First-principles data

hydroxylated monoclinic HfO2(-111), with 2.3 terminal OH and 2.3 bridging OH per nm², reaction O-HfBr3* + H2O → O-HfBr2(OH)* + HBr (co-reactant's ligand exchange; following O-H* + HfBr4 → O-HfBr3* + HBr; the grafted Hf is bonded to two O and one OH of the surface), 1.31 nm² cell by rev-vdW-DF2//r²SCAN+rVV10 (remark: r2SCAN+rVV10 missed its lab check on barriers; a higher saddle may lie on the way; a lower path may exist; other bonds change too; the barrier may be largely the molecule's release from another site) -> E_a from the adsorbed state 1.58 eV, E_TS relative to separated reactants 0.03 eV, reverse activation energy from an intermediate 0.65 eV, energetic span of the reaction path, desorption included (largest rise from any state to a later one) 1.72 eV
a-Al2O3 with a surface OH coverage of 7.2 per nm², reaction MoCp2H2 → MoH(C5H5)2* + H* (MoCp2H2 = bis(cyclopentadienyl)dihydridomolybdenum), 1.11 nm² surface unit cell by r²SCAN+rVV10 (remark: this method missed its lab check on barriers; one patch of a glass that a learned potential made; the slab has a lower form) -> activation barrier relative to the adsorbed state 2.05 eV, E_TS relative to the separated reactants 0.92 eV
otherwise Cl-passivated Si(001)-2×1 surface, reaction SiCl2(g) → SiCl2* (addition to dangling bonds; the Si atom bridges the two sites) at the two atoms of one dimer (bare Si and bare Si), surface cell area 2.36 nm² by r²SCAN+rVV10 (remark: this method missed its lab check on barriers; a barrierless path may exist; a lower path may exist; the saddle may be that of another motion) -> E_a from the adsorbed state 0.18 eV, E_TS relative to separated reactants -1.51 eV, activation energy of the reverse reaction 1.12 eV
clean (110) facet of Mo, reaction Mo(PhEt)2 → Mo(PhEt)* + PhEt* (Mo(PhEt)2 = bis(ethylbenzene)molybdenum) at a full inhibitor layer of pyridine (bound by pyridine → C5H4N* + ½ H2; 4.6 per nm²), less one molecule per cell,, 1.54 nm² surface unit cell by optB88-vdW//r²SCAN+rVV10 (remark: not checked against measurements; from a constrained structure, not a true saddle) -> activation barrier relative to the adsorbed state 5.48 eV